| compound | theory | remark | result |
|---|---|---|---|
| Σ9 [1-10] (552)/(-1-12) ATGB in fcc Rh | DFT (PBEsol) | the same calculation in r2SCAN missed its lab check | γ$_{GB}$ 1.458 J m⁻² |
| the Σ9 (111)/(-1-15)[1-10] asymmetric tilt grain boundary in fcc Al | DFT (PBEsol) | the same calculation in r2SCAN missed its lab check | γ$_{GB}$ 0.444 J m⁻² |
| fcc Cu Σ9[1-10](771)/(-5-57) ATGB | r2SCAN meta-GGA | this method missed its lab check; a lower structure may exist; may depend on the cell's size | γ$_{GB}$ 0.826 J m⁻²; area-normalised excess volume 0.20 Å |